a-SiO₂ with 4.1 surface OH sites per nm², band of the Si-O stretch of OH bonded to Si (mixed with the motion of the slab's own bonds; the lower in wavenumber of 2 such; one mode per cell) at the reacting site before the step O-H* + Si2Cl6 → O-Si(SiCl3)Cl2* + HCl (SiCl3 = trichlorosilyl), slab model with a cell area of 1.5 nm² by PBEsol (remark: not checked against measurements; one small patch, and a learned potential made the glass; less sure, as it couples to atoms that were held; rough, from few k-points) → in-plane IR intensity per cell (x + y) 77 km/mol
H2O2 adsorbed on Ir(111), with a quarter layer of O in fcc hollows (2×2), coverage 0.98 per nm², intact by vdW-DF2 (remark: at best metastable, as a reacted form is lower in r2SCAN+rVV10) → shortest adsorbate–surface O–Ir distance 2.35 Å
InGaZnO₄ [P2/m, monoclinic], Fe_Ga center, cation-ordered structure, total magnetic moment 4 μB for q = +1 and 5 μB for q = 0 by r2SCAN (remark: from an extrapolated curve; such barriers missed their lab check, and real ones can be far lower) → Marcus barrier for electron capture in charge state +1 0.07 eV, ΔEb for hole capture, q = 0 (classical, from potential energy curves along the configuration coordinate) 0.06 eV, hole capture barrier from Marcus theory (initial charge state 0) 0.07 eV
gaseous SiH2(OiPr), name: dihydrido(isopropoxo)silicon by B2GP-PLYP-D3(BJ)//ωB97X-D3(BJ) (remark: not checked against measurements) → IE_v 7.78 eV, IE_ad 6.71 eV, electron affinity (vertical) 0.43 eV, EA (adiabatic) 1.17 eV, anion vertical detachment energy 1.90 eV
uncovered (0001) face of ruthenium, C atom (in CH3Al; bonded to 3 H and Al) of reacted AlMe2Cl (split into CH3Al (on Ru), CH3 (on Ru) and Cl (on Ru)), θ = 0.99 nm⁻² by PBEsol ΔSCF on r²SCAN+rVV10 geometries (remark: not checked against measurements; other products may be lower) → C 1s core-electron binding energy shift (ΔCEBE) relative to C attached to 3 H and Al in an isolated (CH3)2AlCl molecule, once the adsorbate-free surface's work function is added -1.31 eV
B-Ta2O5 [C2/c], interstitial Ti by HSE06 (remark: a lower state may be missing; this method missed its lab check on levels) → FWHM at 300 K of the luminescence from hole capture by a centre of charge +3 0.75 eV
4H-SiC, nearest-neighbor Hᵢ–B_C pair, 4H polytype, charge 0, Cs symmetry, local vibrational mode: the 2nd highest of 2, a bend or wag of H across its bond to B by HSE06 at r²SCAN's lattice → harmonic vibrational frequency 1556 cm-1
single Ga atom on freestanding 1T-HfSe₂ monolayer with one Se vacancy in the top Se layer, landing site for approach from below by r²SCAN+rVV10 → QB(Ga) 0.62 e, μ_Ga (Hirshfeld) 0.00 μ_B, total spin magnetic moment 1 μ_B, shortest Ga-Se distance 2.78 Å
gas-phase dissociation AlF3(PMe3) → AlF2(PMe3) + F by ωB97M-V//ωB97X-D3(BJ) (remark: not checked against measurements) → bond dissociation energy D_0 7.14 eV
La₅B₂N₆ [C2/m, monoclinic], structure optimized with r2SCAN, axes chosen so that a > c > b by r²SCAN + SOC → ρ·λ (constant-MFP model, with ρ taken as 3/Tr σ) 66.0 ×10⁻¹⁶ Ω m²
gas-phase dissociation V(NEtMe)2 → V(NEtMe) + NEtMe by B2GP-PLYP-D3(BJ)//ωB97X-D3(BJ) (remark: not checked against measurements) → bond dissociation energy D_0 3.33 eV
dissociation of adsorbed CH₂CH into adsorbed CH₂ and CH on the Si-terminated (112) surface of tetragonal MoSi₂ by r²SCAN+rVV10//rev-vdW-DF2 (remark: not checked against measurements; the surface itself rearranges) → ΔrE for separately adsorbed species -0.48 eV
gaseous VCl3(NHMe)⁻, triplet, anion of: trichloro(methylamido)vanadium by ωB97X-D3(BJ) → maximum Cl-V-N angle 112 °
amorphous indium-zinc oxide (1:2 In:Zn), Zn atom (neighbours O at 2.04, 2.07, 2.23, 2.29 and 2.39 Å; H at 1.71 Å; nearest metal Zn at 2.74 Å; 1.71 Å from the defect) at an O vacancy holding two H (charge 0; as two H on metals; the missing O was bonded to 2 In and 2 Zn; nearest metals Zn at 1.9 Å, In at 2.1 Å, In at 2.2 Å, Zn at 3.0 Å and Zn at 3.3 Å) by HSE06 on r²SCAN geometries (remark: such values missed their lab check; a learned potential made the glass) → QCC C_Q for Zn-67 -17.0 MHz, electric field gradient asymmetry parameter 0.78
t-phase Hf₀.₅Zr₀.₅O₂ (P42/nmc) doped with 6.25% Ga (cation-site basis) and 3.12% F (anion-site basis), fully relaxed, single Hf₁₅Zr₁₅Ga₂O₆₂F₂ SQS by HSE06 on r²SCAN+rVV10 geometries (remark: not checked against measurements) → highest occupied level relative to that of the polar Pca2_1 phase, aligned at the anions -0.12 eV, conduction-band-minimum shift from the polar Pca21 phase's value, anion-aligned 0.07 eV
aqueous reaction CH3C(O)OOH + H8Si4 (SMILES [SiH2]1[SiH2][SiH2][SiH2]1) → CH3COOH + H8OSi4 (SMILES O1[SiH2][SiH2][SiH2][SiH2]1), un-ionized molecules at 1 M in pure water, without explicit solvation by DLPNO-CCSD(T)/CBS//B3LYP-D4 plus ωB97M-V/SMD solvation (remark: checked against only a few measurements) → ΔG of reaction (25 °C) -527.7 kJ/mol
SiF₄ adsorbed on CoSi₂(110) exposing both Co and Si atoms by rev-vdW-DF2 → adsorbate F–Si bond length 1.57 Å
InP [F-43m], in compression along [100], other stresses relaxed by r2SCAN → compressive true stress σ_true at 0.8% compressive strain 0.47 GPa, compressive true stress σ_true at 2% compressive strain 1.16 GPa, compressive true stress σ_true at 4% compressive strain 2.17 GPa, compressive true stress σ_true at 6% compressive strain 3.09 GPa, compressive true stress σ_true at 8% compressive strain 3.87 GPa, compressive true stress σ_true at 10% compressive strain 4.55 GPa
RuAl [Pm3̄m, cubic], Sn_Ru center by RPBE on r²SCAN geometries (remark: not checked against measurements; may not be converged with the cell's size) → E_sol(Sn), μ_Sn = E_bulk(Sn), μ_Ru = E_bulk(Ru) 1.24 eV
monoclinic HfO₂ [P2₁/c, monoclinic], Wᵢ center, charge +3, spin 1/2, about C1 symmetry, nucleus: O with 1 W at 2.05 Å and 4 Hf at 2.13 to 2.51 Å, 2.05 Å from the atom with the most spin by HSE06 → p-projected spin magnetization within the atom's PAW sphere 0.019 electrons
alpha-Ga2O3 [R-3c], Al on Ga's site by HSE06 (remark: the carriers may be the host's own; a charge may not be stable; the host's gap may be too narrow) → (2+/0) thermodynamic transition level above the valence band edge 0.47 eV, (2+/0) thermodynamic transition level below the conduction band edge 4.16 eV
Pt(MeCp)Me3 adsorbed on bare Ge(100), with buckled dimers (p(2×2)), not dissociated, surface concentration 0.78E14 cm-2 by r²SCAN+rVV10 (remark: partly dissociated, with a bond stretched by over 18%; at best metastable, as a reacted form is lower in r2SCAN+rVV10) → net Bader charge of the adsorbate -0.35 e, adsorption-induced vacuum level shift -0.54 eV
pseudomorphic Co on bare WC(0001), ending in W, 2 monolayers by r²SCAN+rVV10 → WF 3.99 eV, shortest distance between the first layer and substrate W atoms 2.64 Å, first-layer Bader charge per atom -0.18 e, abs(ms) per atom in the topmost layer, Hirshfeld partitioning 2.04 μ_B, d-band center (εd) of the topmost layer relative to EF -1.80 eV
Al [Fm-3m], open step along [11-2] on the (111) surface, unreconstructed, one layer high by r²SCAN+rVV10 on rescaled PBEsol geometries (remark: this method missed its lab check; not converged with the slab's thickness or the k-mesh; not resolved from 1) → ratio of step energies (this one's per length to that of the A step (close-packed, with a square microfacet)) 1.04
regular Si-Si bond near the interface of SiO2 on Si(001) under 1.5% biaxial tension, 1.5 Å into the Si from interface 1, at a site bonded to 1 O + 3 Si, Fermi level at the VBM of Si by r2SCAN (remark: one site in one model; not checked against measurements) → formation energy referenced to the neutral as-built site, charge state +2 2.28 eV, formation energy referenced to the neutral as-built site, charge state 0 0.00 eV
HfO₂/SiO₂ on a (001)-oriented silicon substrate, O atom (bonded to 2 Si at 1.65 to 1.66 Å with an angle of 137°; 2.4 Å from the defect's centre; 0.1 Å into the Si from the Si/SiO2 interface at the channel's upper face) at a Si dangling bond (backed by two Si and one O) with added Br (charge 0; 0.2 Å into the Si from the Si/SiO2 interface at the channel's upper face) in a stack by PBEsol ΔSCF on HSE06 geometries (remark: atoms' shifts narrowly missed their lab check; one small model of the interface) → O 1s CLS vs. the same atom with the defect absent 0.15 eV, O 1s ΔBE, initial-state part (with defect minus without, same atom) 0.22 eV, final-state contribution to the O 1s core-level shift relative to the same atom without the defect -0.07 eV
Hf₀.₅Zr₀.₅O₂/SiO₂/Si(001) stack, interface 3, the second interface of SiO2 with Hf0.5Zr0.5O2 by TASK (remark: one small model of the interface; the same calculation in HSE06 missed its lab check) → EV(a-SiO₂) − EV(a-Hf₀.₅Zr₀.₅O₂) -0.58 eV, conduction band minimum of amorphous Hf₀.₅Zr₀.₅O₂ relative to the conduction band minimum of amorphous SiO₂ -2.92 eV
SiH3OCH(CH2N(CH3)2)(CH3) adsorbed on Ni/Si-terminated NiSi(111) by rev-vdW-DF2 (remark: some starts fell apart, so it may be short-lived) → shortest N-Si distance (adsorbate N, surface Si) 2.13 Å, longest C-C bond length in the adsorbate 1.54 Å, length of the longest C-N bond within the adsorbed species 1.50 Å, adsorbate C–O bond length 1.43 Å, adsorbate O–Si bond length 1.67 Å, length of the longest Si-H bond within the adsorbed species 1.50 Å
In-Ga-Zn oxide (amorphous, 4:1:1 metal atomic ratio), Ga atom (neighbours O at 1.82, 1.83 and 1.88 Å; nearest metal Ga at 2.98 Å; 2.65 Å from the defect) with the most spin in its sphere at an O vacancy holding one H (charge 0; as H on metal; the missing O was bonded to 3 In and 1 Ga; nearest metals In at 2.1 Å, In at 2.4 Å, Ga at 2.6 Å, In at 3.0 Å and In at 3.0 Å) by HSE06 on r²SCAN geometries (remark: not checked against measurements; a learned potential made the glass; this method's Ga and In couplings were 30 to 70% too small in two measured radicals; the isotropic part lacks core polarization; this form is never the stable one in HSE06) → ⁶⁹Ga isotropic HFC constant 1811 MHz, principal ⁶⁹Ga hyperfine coupling constant of smallest magnitude 1733 MHz, principal value of A(⁶⁹Ga) with the second-largest magnitude 1735 MHz, ⁶⁹Ga hyperfine principal value (largest in magnitude) 1965 MHz
bare α-Al2O3(0001), C atom (in CH3Al; bonded to 3 H and Al) of reacted AlHMe2 (split into CH3Al (on O), H (on Al) and CH3 (on Al)), coverage 0.73 per nm² by r²SCAN ΔSCF on r²SCAN+rVV10 geometries (remark: its lab check passed, but had no case like this; other products may be lower) → BE(C 1s) relative to E_vac of the surface prior to adsorption (single-line experimental calibration) 288.08 eV
polar orthorhombic (Pca21) Hf0.5Zr0.5O2 with Al on 6.25% of the cation sites, Y on 6.25% of the cation sites and compensating vacancies on 3.12% of the O sites, stress-free, one quasi-random Hf14Zr14Al2Y2O62 cell by r2SCAN (remark: not checked against measurements) → a 5.250 Å, unit-cell parameter b 5.060 Å, c 5.077 Å
Ta₂N [P3̄1m, trigonal], migration of the F interstitial, direction of highest diffusivity, in the (001) plane, exposed to F₂ at 1 bar, treated as a dilute solid solution with no compound precipitation by r²SCAN + harmonic transition-state theory (remark: not checked against measurements; reaching this path from the most stable site may cost more) → log₁₀[Φ/(atoms m⁻¹ s⁻¹)] at 800 °C 15.0